* strontium carbonate in P2₁/m, monoclinic, (0 1 0) surface plane, d_slab = 10.1 Å: HSE06 surface energy 0.69 J/m2